First-principles data

Task: estimate the PBE result for a neutral silicon vacancy (site 2 of 2) in SnSi2C3 [P3m1, trigonal] (24 atoms per supercell).
Answer: average outward breathing displacement of the defect's nearest neighbours 0.319 Å and maximum atomic displacement in the host lattice 0.377 Å